Calculated properties

formula & symmetry & system & theory & remark & ω_max(Γ) [cm⁻¹] \\
\hline
W₂MoSi₆ & C222, orthorhombic & (001) in-plane biaxial strain of -0.5% & PET-OMAD-S+D3(BJ) (machine-learned potential) & without LO-TO splitting & 432 \\
MgZnO2 & R3m & - & DFT-PBEsol & without LO-TO splitting & 539 \\